At the MACE-MPA-0 (machine-learned potential) level, La<sub>2</sub>PtCu (space group #38) ((100) plane strained biaxially by -3.6%) shows a lowest optical phonon at the zone centre (negative if imaginary) of 62.98 cm⁻¹.

At the PBEsol level, W2Ru3Ir3 (space group Amm2) shows a lowest optical phonon at the zone centre (negative if imaginary) of 111.8 cm⁻¹, an electron-phonon coupling constant λ of 0.262 and an electrons' mean free path at 300 K of 11.78 nm.

At the PBEsol level, Sc<sub>2</sub>GaAlN<sub>4</sub> (space group #12) shows a lowest optical phonon at the zone centre (negative if imaginary) of 146.8 cm⁻¹, a mean electronic relative permittivity of 8.432 and a long-wavelength refractive index (mean over directions) of 2.904.

According to HSE06, TiAuAl<sub>2</sub> (space group #123) has a lowest optical phonon at the zone centre (negative if imaginary) of 135.9 cm⁻¹.

According to PET-OMat-S (machine-learned potential), YMgRh<sub>2</sub>Ge<sub>2</sub> (space group #164) has a lowest optical phonon at the zone centre (negative if imaginary) of 113.5 cm⁻¹.

According to rVV10, 3R-MoS2 (space group R3m) (-1% uniaxial strain along [1-100]) has a lowest optical phonon at the zone centre (negative if imaginary) of 270.0 cm⁻¹.

At the PBEsol level, CaGa<sub>2</sub>Se<sub>2</sub>Te<sub>2</sub> (space group #5) shows a lowest optical phonon at the zone centre (negative if imaginary) of 52.11 cm⁻¹, a mean electronic relative permittivity of 7.931 and a long-wavelength refractive index (mean over directions) of 2.816.

At the MACE-MPA-0 (machine-learned potential) level, Ru<sub>3</sub>Ga (space group #139) (using the Mn<sub>3</sub>Ga cell parameters) shows a lowest optical phonon at the zone centre (negative if imaginary) of 150.3 cm⁻¹.

At the SOGGA level, CoPdAs (space group #216) shows a lowest optical phonon at the zone centre (negative if imaginary) of 206.5 cm⁻¹.

At the SOGGA level, Na<sub>2</sub>ScO<sub>6</sub>Br (space group #148) shows a lowest optical phonon at the zone centre (negative if imaginary) of 88.79 cm⁻¹.

At the PBEsol level, BaRhAl<sub>6</sub> (space group #123) shows a lowest optical phonon at the zone centre (negative if imaginary) of 96.01 cm⁻¹, a resistivity from phonons at 300 K (in the basal plane) of 12.29 μΩ cm, a resistivity from phonons at 300 K (along c) of 29.39 μΩ cm, an electron-phonon coupling constant λ of 0.319 and an electrons' mean free path at 300 K of 10.28 nm.

At the PET-OMAD-S (machine-learned potential) level, Hf<sub>2</sub>AlC (space group #160) shows a lowest optical phonon at the zone centre (negative if imaginary) of 134.4 cm⁻¹.